Simulation summary

Calculations on the reaction TaH(Cp)* → Ta(Cp)* + H* on N-terminated ε-TaN(10-11) with harmonic transition-state theory on r2SCAN+rVV10//rev-vdW-DF2 (remark: the same calculation in rev-vdW-DF2 missed its lab check on barriers) yield a log₁₀ of the forward rate constant kf (s⁻¹) at 200 °C of 7.5, a log₁₀ of the forward rate constant kf (s⁻¹) at 300 °C of 8.5, a log₁₀ of the forward rate constant kf (s⁻¹) at 400 °C of 9.2 and a lg(k_rev/s⁻¹) at 300 °C, site-normalised, unit coverages of 7.8.
With harmonic transition-state theory on RPBE//rev-vdW-DF2, we obtain for the elementary step NH3* → NH2* + H* on F-covered Ir(111) with 13.6 preadsorbed F atoms per nm² (1.03 nm² cell) a log₁₀ of the forward rate constant kf (s⁻¹) at 200 °C of -9.1, a log₁₀ of the forward rate constant kf (s⁻¹) at 300 °C of -5.2, a log₁₀ of the forward rate constant kf (s⁻¹) at 400 °C of -2.4 and a lg(k_rev/s⁻¹) at 300 °C, site-normalised, unit coverages of 7.2.